First-principles data

DFT-r2SCAN gives ordered Ge0.0625Si0.9375 [Amm2] (under biaxial strain of +0.5% in the (010) plane) an average volume per atom of 20.4 Å^3/atom. DFT-PBE predicts that FeAl2F9 [P-3m1] (under biaxial strain of +1% in the (0001) plane) has an average volume per atom of 13.3 Å^3/atom. DFT (LDA) gives Pb2ZrGeN4 [Cm] an average volume per atom of 15.6 Å^3/atom. PBE+U predicts that CaTi2CrO7 [P21/m] has an average volume per atom of 12.0 Å^3/atom. TPSS gives LiAu2 [Cmmm] an average volume per atom of 17.4 Å^3/atom. DFT-PBE predicts that ordered In0.5Al0.5N [I41/amd] (P = 9 GPa) has an average volume per atom of 10.4 Å^3/atom. EAM (force field) gives PdAuPb4 [I422] (+2.4% biaxial strain in the (001) plane) (remark: doubtful: it relaxed to a cell whose proportions differ from the given one's by over 8%) an average volume per atom of 26.3 Å^3/atom. DFT-r2SCAN predicts that scheelite-type SmAsO4 (uniaxially strained by -3.6% along [100]) has an average volume per atom of 12.2 Å^3/atom. SevenNet-l3i5 (machine-learned potential) gives ordered Ge0.25Si0.75 [Fmm2] (uniaxially strained by -1% along [001]) an average volume per atom of 22.2 Å^3/atom. DFT-r2SCAN gives La3Si2 [P4/mbm] an average volume per atom of 28.2 Å^3/atom. PET-OMat-S (machine-learned potential) gives SnGe5Se2Te4 [Cm] (uniaxially strained by -1% along [001]) an average volume per atom of 27.5 Å^3/atom. PET-MAD-S 1.6 (machine-learned potential) predicts that ordered Cs0.5Na1.5Se3 [Cm] has an average volume per atom of 28.8 Å^3/atom.